| crystal | space group | case | functional | remark | CBM depth below vacuum [eV] |
|---|---|---|---|---|---|
| CaAlAsO | P63mc | (11-20) surface, 5.8 Å film | DFT (LDA) | - | 3.06 |
| SrFeO2Cl (110) surface | C2/m, No. 12 | 10.8 Å film | DFT-r2SCAN | not the ground state | 3.53 |